Calculated properties

CrB-type YGe [Cmcm, No. 63]; r²SCAN; electronic density of states near the Fermi level (within about 0.2 eV) 0.453 states/eV per atom; average Fermi velocity 5.130 10⁵ m/s
Ni2AgIn2 [P-3m1], (11-20) surface, 8.6 Å film; r2SCAN+rVV10 (remark: doubtful); electronic density of states near the Fermi level (within about 0.2 eV) 0.593 states/eV per atom